Relaxed structures from a DFT study of the ligand transfer F* + TiCl4 → Cl* + TiFCl3, which hands Cl to a top Ga atom (originally bonded to 6 F) on GaF3(01-12) at its sixfold site

They can include metastable forms and reference structures, such as a clean host or a free molecule. Learned potentials proposed many of the starting structures, and made any amorphous part.

A slab (Cl4F144Ga48Ti), relaxed in r2SCAN+rVV10 with the first 56 atoms held:
197
Lattice="14.2072 0 0 0.9766 14.1736 0 0 0 30" pbc="T T F"
F 6.819 0.623 6
F 13.922 0.623 6
F 3.511 4.167 6.001
F 10.614 4.166 6
F 7.306 7.71 6
F 14.411 7.71 6
F 3.999 11.253 6
F 11.103 11.253 6
F 2.131 0.551 7.268
F 9.235 0.551 7.268
F 4.355 1.89 7.332
F 11.459 1.89 7.331
F 5.927 4.095 7.269
F 13.031 4.095 7.268
F 1.047 5.433 7.332
F 8.151 5.433 7.331
F 2.62 7.638 7.269
F 9.723 7.638 7.268
F 4.843 8.977 7.332
F 11.947 8.977 7.331
F 6.415 11.182 7.269
F 13.519 11.181 7.269
F 1.536 12.52 7.332
F 8.639 12.52 7.331
Ga 0.254 0.226 7.605
Ga 7.357 0.226 7.605
Ga 4.05 3.77 7.606
Ga 11.153 3.77 7.605
Ga 0.742 7.313 7.606
Ga 7.846 7.313 7.605
Ga 4.538 10.857 7.606
Ga 11.642 10.857 7.605
Ga 3.792 0.278 8.02
Ga 10.896 0.278 8.02
Ga 0.484 3.821 8.02
Ga 7.588 3.821 8.02
Ga 4.28 7.365 8.02
Ga 11.384 7.365 8.02
Ga 0.973 10.908 8.02
Ga 8.076 10.908 8.02
F 7.137 2.047 8.249
F 14.241 2.047 8.249
F 2.252 3.317 8.225
F 9.355 3.317 8.225
F 3.829 5.591 8.25
F 10.933 5.591 8.249
F 6.048 6.86 8.226
F 13.151 6.86 8.225
F 7.626 9.134 8.249
F 14.729 9.134 8.25
F 2.74 10.403 8.226
F 9.844 10.403 8.225
F 4.318 12.678 8.249
F 11.421 12.678 8.249
F 6.536 13.947 8.225
F 13.639 13.947 8.225
F 11.693 3.439 9.455
F 4.544 3.476 9.505
F 1.263 6.992 9.462
F 8.336 7.019 9.511
F 5.059 10.537 9.463
F 12.16 10.535 9.467
F 1.752 14.08 9.466
F 8.86 14.056 9.454
F 3.419 0.875 9.711
F 10.524 0.88 9.709
F 14.344 4.424 9.716
F 7.19 4.454 9.682
F 3.915 7.975 9.705
F 11.008 7.963 9.71
F 7.703 11.489 9.717
F 14.798 11.514 9.707
F 8.129 2.221 10.802
F 9.582 4.422 10.807
F 13.351 7.975 10.842
F 2.94 11.528 10.848
F 5.772 0.878 10.851
F 12.875 0.888 10.86
F 1.021 2.247 10.878
F 2.484 4.445 10.942
F 4.811 5.781 10.919
F 11.931 5.782 10.867
F 6.272 7.978 10.92
F 1.493 9.337 10.87
F 10.047 11.508 10.861
F 5.301 12.876 10.867
F 12.395 12.873 10.876
F 8.595 9.309 10.955
Ga 0.476 0.473 11.218
Ga 7.574 0.458 11.198
Ga 11.382 4.011 11.201
Ga 0.946 7.559 11.21
Ga 4.744 11.105 11.211
Ga 11.849 11.094 11.22
Ga 4.285 4.007 11.31
Ga 8.06 7.535 11.321
Ga 7.833 3.996 11.392
Ga 4.029 0.47 11.482
Ga 11.133 0.473 11.475
Ga 0.731 4.022 11.491
Ga 4.504 7.569 11.462
Ga 11.618 7.556 11.479
Ga 1.2 11.11 11.475
Ga 8.301 11.095 11.489
F 2.219 0.048 11.831
F 9.322 0.059 11.825
F 10.843 2.304 11.832
F 6.058 3.545 11.806
F 13.124 3.593 11.824
F 0.413 5.851 11.84
F 2.692 7.143 11.805
F 9.83 7.1 11.831
F 4.198 9.403 11.82
F 11.325 9.384 11.843
F 6.487 10.693 11.837
F 13.599 10.69 11.828
F 0.908 12.939 11.837
F 8.018 12.931 11.834
F 3.733 2.282 11.858
F 7.542 5.791 11.856
F 0.104 1.109 12.989
F 7.212 1.106 12.967
F 11 4.644 12.972
F 14.746 8.205 12.966
F 11.485 11.735 12.991
F 4.363 11.765 12.971
F 8.444 3.561 13.109
F 4.039 4.553 13.119
F 7.77 8.053 13.146
F 4.574 0.135 13.242
F 11.67 0.134 13.235
F 1.267 3.68 13.243
F 12.142 7.213 13.241
F 5.063 7.265 13.195
F 1.728 10.775 13.235
F 8.852 10.772 13.236
F 2.911 8.207 14.286
F 9.583 1.022 14.447
F 13.403 4.59 14.406
F 5.351 9.576 14.423
F 6.754 11.717 14.426
F 9.16 13.055 14.447
F 2.483 1.034 14.47
F 4.894 2.437 14.517
F 11.99 2.439 14.47
F 6.367 4.589 14.458
F 8.642 5.9 14.459
F 1.545 6.017 14.484
F 10.061 8.08 14.52
F 12.429 9.525 14.484
F 13.85 11.651 14.471
F 2.027 13.084 14.473
Ga 7.784 0.663 14.645
Ga 11.621 4.239 14.645
Ga 1.143 7.81 14.646
Ga 0.679 0.71 14.679
Ga 12.045 11.321 14.683
Ga 4.957 11.368 14.653
Ga 8.149 4.13 14.872
Ga 4.554 4.239 14.931
Ga 8.278 7.711 14.95
Ga 4.679 7.844 14.986
Ga 4.292 0.702 15.099
Ga 11.391 0.673 15.089
Ga 0.992 4.238 15.09
Ga 11.859 7.758 15.104
Ga 1.455 11.317 15.093
Ga 8.542 11.304 15.079
F 9.955 3.747 15.311
F 4.175 6.036 15.284
F 6.16 0.248 15.383
F 13.239 0.246 15.377
F 0.505 2.38 15.433
F 7.64 2.372 15.381
F 2.804 3.78 15.389
F 11.426 5.883 15.448
F 6.483 7.259 15.387
F 13.718 7.338 15.358
F 1.001 9.466 15.445
F 8.003 9.506 15.386
F 3.316 10.905 15.351
F 10.403 10.868 15.382
F 4.802 13.026 15.441
F 11.895 13.003 15.437
F 7.925 4.609 16.647
F 4.234 8.455 16.563
F 3.943 1.225 16.726
F 11.014 1.258 16.687
F 0.568 4.789 16.688
F 11.572 8.306 16.735
F 1.113 11.88 16.705
F 8.209 11.904 16.682
Cl 5.207 4.188 17.271
Cl 8.646 7.255 17.279
Ti 6.953 5.691 17.939
Cl 5.627 7.176 18.752
Cl 7.768 4.779 19.697

A slab (Cl4F144Ga48Ti), relaxed in r2SCAN+rVV10 with the first 56 atoms held:
197
Lattice="14.2072 0 0 0.9766 14.1736 0 0 0 30" pbc="T T F"
F 6.819 0.623 6
F 13.922 0.623 6
F 3.511 4.167 6.001
F 10.614 4.166 6
F 7.306 7.71 6
F 14.411 7.71 6
F 3.999 11.253 6
F 11.103 11.253 6
F 2.131 0.551 7.268
F 9.235 0.551 7.268
F 4.355 1.89 7.332
F 11.459 1.89 7.331
F 5.927 4.095 7.269
F 13.031 4.095 7.268
F 1.047 5.433 7.332
F 8.151 5.433 7.331
F 2.62 7.638 7.269
F 9.723 7.638 7.268
F 4.843 8.977 7.332
F 11.947 8.977 7.331
F 6.415 11.182 7.269
F 13.519 11.181 7.269
F 1.536 12.52 7.332
F 8.639 12.52 7.331
Ga 0.254 0.226 7.605
Ga 7.357 0.226 7.605
Ga 4.05 3.77 7.606
Ga 11.153 3.77 7.605
Ga 0.742 7.313 7.606
Ga 7.846 7.313 7.605
Ga 4.538 10.857 7.606
Ga 11.642 10.857 7.605
Ga 3.792 0.278 8.02
Ga 10.896 0.278 8.02
Ga 0.484 3.821 8.02
Ga 7.588 3.821 8.02
Ga 4.28 7.365 8.02
Ga 11.384 7.365 8.02
Ga 0.973 10.908 8.02
Ga 8.076 10.908 8.02
F 7.137 2.047 8.249
F 14.241 2.047 8.249
F 2.252 3.317 8.225
F 9.355 3.317 8.225
F 3.829 5.591 8.25
F 10.933 5.591 8.249
F 6.048 6.86 8.226
F 13.151 6.86 8.225
F 7.626 9.134 8.249
F 14.729 9.134 8.25
F 2.74 10.403 8.226
F 9.844 10.403 8.225
F 4.318 12.678 8.249
F 11.421 12.678 8.249
F 6.536 13.947 8.225
F 13.639 13.947 8.225
F 4.576 3.427 9.454
F 11.675 3.45 9.466
F 1.236 7.02 9.506
F 8.385 6.982 9.456
F 12.162 10.536 9.462
F 5.029 10.563 9.511
F 1.752 14.079 9.462
F 8.853 14.078 9.466
F 3.419 0.859 9.717
F 10.514 0.884 9.707
F 7.216 4.424 9.709
F 14.318 4.419 9.711
F 3.882 7.998 9.683
F 11.036 7.968 9.716
F 7.7 11.506 9.71
F 14.814 11.518 9.705
F 12.863 0.898 10.848
F 4.822 5.765 10.802
F 6.274 7.966 10.807
F 10.044 11.518 10.842
F 5.763 0.878 10.861
F 1.017 2.246 10.866
F 8.111 2.243 10.876
F 2.464 4.421 10.85
F 9.567 4.431 10.86
F 11.921 5.791 10.878
F 13.384 7.989 10.943
F 1.504 9.324 10.92
F 8.623 9.325 10.867
F 2.964 11.522 10.921
F 12.393 12.881 10.87
F 5.288 12.853 10.955
Ga 0.46 0.475 11.21
Ga 7.566 0.463 11.219
Ga 4.266 4.002 11.198
Ga 11.375 4.016 11.218
Ga 8.074 7.553 11.201
Ga 11.846 11.102 11.21
Ga 0.977 7.551 11.311
Ga 4.753 11.079 11.322
Ga 4.525 7.54 11.392
Ga 4.018 0.465 11.489
Ga 11.124 0.48 11.475
Ga 0.721 4.014 11.482
Ga 7.825 4.016 11.475
Ga 11.63 7.566 11.491
Ga 1.197 11.112 11.462
Ga 8.31 11.099 11.479
F 2.203 0.063 11.837
F 9.316 0.06 11.828
F 3.734 2.301 11.833
F 10.83 2.309 11.836
F 6.013 3.602 11.824
F 13.118 3.592 11.831
F 7.536 5.847 11.833
F 2.751 7.089 11.806
F 9.816 7.136 11.823
F 11.312 9.395 11.84
F 6.523 10.643 11.832
F 13.592 10.686 11.805
F 0.891 12.946 11.819
F 8.018 12.927 11.843
F 0.425 5.826 11.858
F 4.235 9.335 11.857
F 0.081 1.135 12.969
F 7.203 1.104 12.99
F 3.903 4.65 12.966
F 11.002 4.654 12.988
F 7.691 8.185 12.973
F 11.439 11.75 12.966
F 5.136 7.106 13.11
F 0.731 8.095 13.121
F 4.464 11.598 13.147
F 4.568 0.141 13.236
F 11.651 0.145 13.235
F 1.266 3.68 13.242
F 8.361 3.678 13.235
F 12.167 7.224 13.243
F 1.755 10.806 13.195
F 8.835 10.755 13.242
F 13.812 11.751 14.286
F 2.473 1.085 14.429
F 4.875 2.426 14.439
F 6.273 4.566 14.442
F 10.094 8.133 14.403
F 2.047 13.117 14.417
F 9.569 1.02 14.48
F 11.948 2.456 14.469
F 13.38 4.579 14.467
F 1.583 5.979 14.525
F 8.679 5.981 14.482
F 3.057 8.132 14.458
F 5.333 9.445 14.461
F 12.445 9.562 14.482
F 6.755 11.624 14.522
F 9.124 13.066 14.481
Ga 4.475 4.206 14.644
Ga 8.312 7.782 14.646
Ga 12.044 11.355 14.646
Ga 0.675 0.735 14.651
Ga 7.763 0.687 14.681
Ga 11.577 4.255 14.679
Ga 4.84 7.675 14.872
Ga 1.244 7.783 14.934
Ga 4.971 11.256 14.952
Ga 1.373 11.388 14.985
Ga 4.261 0.676 15.08
Ga 11.383 0.689 15.095
Ga 0.98 4.243 15.1
Ga 8.079 4.213 15.09
Ga 11.89 7.783 15.089
Ga 8.553 11.301 15.105
F 13.242 0.27 15.348
F 6.645 7.293 15.313
F 0.867 9.581 15.286
F 6.121 0.233 15.38
F 0.516 2.392 15.437
F 7.608 2.368 15.435
F 2.85 3.793 15.383
F 9.928 3.792 15.379
F 4.332 5.916 15.38
F 11.404 5.925 15.433
F 13.701 7.326 15.392
F 8.119 9.427 15.449
F 3.177 10.804 15.388
F 10.412 10.882 15.357
F 11.903 13.011 15.447
F 4.698 13.053 15.391
F 4.615 8.153 16.648
F 0.931 12.002 16.561
F 3.94 1.292 16.679
F 11.058 1.262 16.706
F 0.619 4.75 16.729
F 7.685 4.779 16.69
F 11.461 8.337 16.685
F 8.27 11.85 16.735
Cl 1.897 7.729 17.272
Cl 5.338 10.797 17.282
Ti 3.644 9.233 17.941
Cl 2.317 10.718 18.75
Cl 4.458 8.321 19.7

A slab (Cl4F144Ga48Ti), relaxed in r2SCAN+rVV10 with the first 56 atoms held:
197
Lattice="14.2072 0 0 0.9766 14.1736 0 0 0 30" pbc="T T F"
F 6.819 0.623 6
F 13.922 0.623 6
F 3.511 4.167 6.001
F 10.614 4.166 6
F 7.306 7.71 6
F 14.411 7.71 6
F 3.999 11.253 6
F 11.103 11.253 6
F 2.131 0.551 7.268
F 9.235 0.551 7.268
F 4.355 1.89 7.332
F 11.459 1.89 7.331
F 5.927 4.095 7.269
F 13.031 4.095 7.268
F 1.047 5.433 7.332
F 8.151 5.433 7.331
F 2.62 7.638 7.269
F 9.723 7.638 7.268
F 4.843 8.977 7.332
F 11.947 8.977 7.331
F 6.415 11.182 7.269
F 13.519 11.181 7.269
F 1.536 12.52 7.332
F 8.639 12.52 7.331
Ga 0.254 0.226 7.605
Ga 7.357 0.226 7.605
Ga 4.05 3.77 7.606
Ga 11.153 3.77 7.605
Ga 0.742 7.313 7.606
Ga 7.846 7.313 7.605
Ga 4.538 10.857 7.606
Ga 11.642 10.857 7.605
Ga 3.792 0.278 8.02
Ga 10.896 0.278 8.02
Ga 0.484 3.821 8.02
Ga 7.588 3.821 8.02
Ga 4.28 7.365 8.02
Ga 11.384 7.365 8.02
Ga 0.973 10.908 8.02
Ga 8.076 10.908 8.02
F 7.137 2.047 8.249
F 14.241 2.047 8.249
F 2.252 3.317 8.225
F 9.355 3.317 8.225
F 3.829 5.591 8.25
F 10.933 5.591 8.249
F 6.048 6.86 8.226
F 13.151 6.86 8.225
F 7.626 9.134 8.249
F 14.729 9.134 8.25
F 2.74 10.403 8.226
F 9.844 10.403 8.225
F 4.318 12.678 8.249
F 11.421 12.678 8.249
F 6.536 13.947 8.225
F 13.639 13.947 8.225
F 11.688 3.444 9.458
F 4.56 3.455 9.488
F 1.233 7.023 9.491
F 8.348 7.016 9.509
F 5.062 10.537 9.46
F 12.155 10.539 9.468
F 1.75 14.079 9.463
F 8.856 14.057 9.456
F 3.415 0.862 9.714
F 10.514 0.883 9.708
F 14.333 4.423 9.71
F 7.198 4.454 9.685
F 3.927 7.984 9.698
F 11.025 7.96 9.718
F 7.692 11.492 9.714
F 14.795 11.509 9.706
F 8.129 2.221 10.807
F 9.583 4.427 10.816
F 10.034 11.511 10.849
F 5.763 0.864 10.857
F 12.863 0.899 10.853
F 1.02 2.245 10.862
F 2.489 4.422 10.907
F 4.843 5.763 10.903
F 11.931 5.79 10.884
F 6.285 7.969 10.901
F 13.361 7.993 10.908
F 1.499 9.336 10.922
F 2.941 11.529 10.851
F 5.29 12.86 10.891
F 12.383 12.881 10.88
F 8.596 9.309 10.956
Ga 0.464 0.479 11.211
Ga 7.568 0.458 11.199
Ga 11.386 4.017 11.206
Ga 4.737 11.089 11.21
Ga 11.838 11.1 11.22
Ga 4.289 3.992 11.275
Ga 8.068 7.532 11.316
Ga 0.956 7.557 11.289
Ga 7.838 3.996 11.398
Ga 4.516 7.55 11.445
Ga 4.017 0.457 11.485
Ga 11.125 0.482 11.474
Ga 0.732 4.02 11.476
Ga 11.625 7.566 11.498
Ga 1.189 11.117 11.472
Ga 8.294 11.097 11.481
F 2.725 7.067 11.749
F 2.205 0.048 11.837
F 9.313 0.065 11.83
F 3.737 2.268 11.849
F 10.834 2.312 11.834
F 6.063 3.536 11.798
F 13.122 3.586 11.822
F 0.405 5.829 11.839
F 9.832 7.11 11.846
F 4.222 9.387 11.81
F 11.308 9.395 11.849
F 6.484 10.683 11.834
F 13.584 10.701 11.829
F 8.012 12.931 11.836
F 15.094 12.954 11.817
F 7.551 5.791 11.864
F 0.089 1.136 12.977
F 7.195 1.113 12.969
F 10.995 4.653 12.983
F 4.354 11.687 13.005
F 11.436 11.753 12.981
F 8.449 3.565 13.124
F 4.035 4.52 13.074
F 0.621 8.126 13.064
F 4.544 0.087 13.249
F 11.655 0.155 13.24
F 1.274 3.672 13.223
F 5.127 7.307 13.177
F 7.76 8.062 13.151
F 8.828 10.777 13.236
F 1.728 10.862 13.224
F 12.137 7.231 13.269
F 2.982 8.339 13.969
F 9.564 1.038 14.441
F 4.924 2.379 14.444
F 13.416 4.613 14.393
F 1.609 6.026 14.427
F 6.685 11.653 14.413
F 13.788 11.756 14.396
F 9.129 13.061 14.436
F 2.478 1.054 14.478
F 11.969 2.468 14.482
F 6.37 4.547 14.453
F 8.577 5.916 14.491
F 12.399 9.569 14.497
F 2.008 13.147 14.465
Ga 7.77 0.672 14.644
F 10.058 8.06 14.584
Ga 0.66 0.771 14.674
Ga 11.633 4.271 14.652
Ga 4.89 11.377 14.714
Ga 12.004 11.358 14.674
Ga 1.319 7.846 14.821
Ga 4.554 4.15 14.863
Ga 8.152 4.126 14.89
Ga 8.248 7.735 14.947
Ga 4.518 7.784 14.941
F 5.241 9.546 14.885
Ga 4.28 0.686 15.092
Ga 11.374 0.695 15.092
Ga 1.016 4.296 15.053
Ga 11.923 7.779 15.125
Ga 8.505 11.318 15.067
Ga 1.368 11.408 15.062
F 4.221 5.953 15.15
F 2.811 3.735 15.343
F 9.951 3.798 15.34
F 0.89 9.598 15.314
F 6.151 0.238 15.383
F 13.222 0.295 15.381
F 0.496 2.433 15.427
F 7.64 2.374 15.411
F 6.37 7.309 15.422
F 13.788 7.381 15.38
F 7.971 9.521 15.38
F 10.363 10.901 15.389
F 3.23 10.978 15.4
F 11.853 13.033 15.447
F 11.463 5.899 15.477
F 4.79 13.034 15.496
F 3.969 1.272 16.706
F 10.98 1.283 16.685
F 7.863 4.639 16.673
F 0.632 4.84 16.664
Cl 2.935 7.914 16.651
F 8.13 11.92 16.661
F 1.006 11.973 16.673
F 11.608 8.313 16.756
Cl 5.136 4.164 17.223
Cl 8.563 7.307 17.271
Ti 6.768 5.81 17.753
F 5.589 7.074 17.964
Cl 7.287 5.235 19.747

A slab (Cl4F144Ga48Ti), relaxed in r2SCAN+rVV10 with the first 56 atoms held:
197
Lattice="14.2072 0 0 0.9766 14.1736 0 0 0 30" pbc="T T F"
F 6.819 0.623 6
F 13.922 0.623 6
F 3.511 4.167 6.001
F 10.614 4.166 6
F 7.306 7.71 6
F 14.411 7.71 6
F 3.999 11.253 6
F 11.103 11.253 6
F 2.131 0.551 7.268
F 9.235 0.551 7.268
F 4.355 1.89 7.332
F 11.459 1.89 7.331
F 5.927 4.095 7.269
F 13.031 4.095 7.268
F 1.047 5.433 7.332
F 8.151 5.433 7.331
F 2.62 7.638 7.269
F 9.723 7.638 7.268
F 4.843 8.977 7.332
F 11.947 8.977 7.331
F 6.415 11.182 7.269
F 13.519 11.181 7.269
F 1.536 12.52 7.332
F 8.639 12.52 7.331
Ga 0.254 0.226 7.605
Ga 7.357 0.226 7.605
Ga 4.05 3.77 7.606
Ga 11.153 3.77 7.605
Ga 0.742 7.313 7.606
Ga 7.846 7.313 7.605
Ga 4.538 10.857 7.606
Ga 11.642 10.857 7.605
Ga 3.792 0.278 8.02
Ga 10.896 0.278 8.02
Ga 0.484 3.821 8.02
Ga 7.588 3.821 8.02
Ga 4.28 7.365 8.02
Ga 11.384 7.365 8.02
Ga 0.973 10.908 8.02
Ga 8.076 10.908 8.02
F 7.137 2.047 8.249
F 14.241 2.047 8.249
F 2.252 3.317 8.225
F 9.355 3.317 8.225
F 3.829 5.591 8.25
F 10.933 5.591 8.249
F 6.048 6.86 8.226
F 13.151 6.86 8.225
F 7.626 9.134 8.249
F 14.729 9.134 8.25
F 2.74 10.403 8.226
F 9.844 10.403 8.225
F 4.318 12.678 8.249
F 11.421 12.678 8.249
F 6.536 13.947 8.225
F 13.639 13.947 8.225
F 11.693 3.439 9.456
F 4.548 3.474 9.501
F 1.261 6.993 9.463
F 8.336 7.018 9.51
F 5.059 10.537 9.461
F 12.158 10.534 9.466
F 1.753 14.082 9.466
F 8.861 14.056 9.455
F 3.42 0.875 9.712
F 10.523 0.881 9.708
F 14.344 4.424 9.716
F 7.191 4.455 9.682
F 3.92 7.969 9.709
F 11.009 7.962 9.71
F 7.702 11.489 9.717
F 14.795 11.517 9.705
F 8.13 2.22 10.802
F 9.583 4.421 10.807
F 13.35 7.975 10.845
F 2.938 11.532 10.845
F 5.772 0.877 10.852
F 12.875 0.89 10.859
F 1.024 2.249 10.879
F 2.485 4.445 10.935
F 4.814 5.783 10.927
F 11.932 5.782 10.869
F 6.271 7.978 10.925
F 1.491 9.338 10.87
F 10.044 11.506 10.861
F 5.302 12.877 10.866
F 12.392 12.872 10.876
F 8.596 9.309 10.952
Ga 0.476 0.475 11.218
Ga 7.575 0.457 11.198
Ga 11.384 4.01 11.201
Ga 0.946 7.559 11.212
Ga 4.743 11.107 11.209
Ga 11.847 11.093 11.219
Ga 4.287 4.007 11.3
Ga 8.06 7.534 11.319
Ga 7.834 3.996 11.391
Ga 4.029 0.47 11.483
Ga 11.134 0.473 11.474
Ga 0.733 4.024 11.492
Ga 4.504 7.572 11.475
Ga 11.617 7.555 11.481
Ga 1.198 11.113 11.47
Ga 8.3 11.093 11.489
F 2.218 0.05 11.833
F 9.322 0.057 11.824
F 10.844 2.304 11.832
F 6.059 3.545 11.804
F 13.127 3.593 11.825
F 0.413 5.85 11.841
F 2.69 7.143 11.807
F 9.83 7.099 11.832
F 4.193 9.41 11.818
F 11.323 9.384 11.845
F 6.485 10.692 11.837
F 13.597 10.69 11.825
F 0.905 12.942 11.834
F 8.019 12.928 11.835
F 3.734 2.282 11.854
F 7.543 5.79 11.857
F 0.106 1.116 12.987
F 7.212 1.102 12.967
F 11.004 4.644 12.972
F 14.744 8.204 12.969
F 11.478 11.733 12.99
F 4.366 11.771 12.968
F 8.442 3.56 13.109
F 4.035 4.544 13.107
F 7.774 8.056 13.14
F 4.57 0.141 13.247
F 11.673 0.133 13.233
F 1.277 3.685 13.244
F 12.133 7.217 13.249
F 5.049 7.295 13.213
F 1.723 10.779 13.228
F 8.848 10.766 13.238
F 2.908 8.221 14.28
F 9.584 1.016 14.438
F 13.411 4.593 14.405
F 6.751 11.712 14.422
F 2.485 1.036 14.481
F 4.905 2.44 14.525
F 11.999 2.437 14.465
F 6.368 4.581 14.473
F 8.64 5.895 14.47
F 1.546 6.024 14.486
F 10.051 8.069 14.537
F 12.42 9.525 14.495
F 5.332 9.58 14.46
F 13.84 11.657 14.455
F 9.158 13.047 14.451
F 2.017 13.093 14.461
Ga 7.786 0.654 14.643
Ga 11.629 4.236 14.643
Ga 0.678 0.718 14.679
Ga 1.141 7.817 14.653
Ga 12.037 11.323 14.683
Ga 4.953 11.382 14.654
Ga 8.156 4.121 14.875
Ga 4.554 4.237 14.911
Ga 8.263 7.702 14.944
Ga 4.658 7.85 15.038
Ga 4.294 0.705 15.108
Ga 11.392 0.675 15.086
Ga 1 4.244 15.091
Ga 11.855 7.756 15.115
Ga 1.439 11.331 15.083
Ga 8.536 11.296 15.082
F 4.16 6.02 15.24
F 9.962 3.736 15.299
F 3.3 10.936 15.334
F 6.16 0.242 15.382
F 13.239 0.252 15.379
F 0.507 2.388 15.431
F 7.641 2.361 15.379
F 2.816 3.777 15.399
F 6.473 7.262 15.362
F 13.717 7.342 15.365
F 0.991 9.479 15.438
F 8 9.496 15.394
F 10.396 10.867 15.386
F 11.892 13.004 15.435
F 11.428 5.875 15.452
F 4.806 13.032 15.454
F 3.956 1.244 16.731
F 11.011 1.263 16.68
F 7.948 4.576 16.651
F 0.576 4.786 16.691
F 11.558 8.297 16.746
F 1.097 11.893 16.695
F 8.196 11.894 16.683
Cl 4.101 8.47 17.019
Cl 5.205 4.294 17.326
Cl 8.586 7.246 17.316
Ti 7.052 5.579 18.061
F 7.858 4.653 19.262
Cl 5.93 6.914 19.336
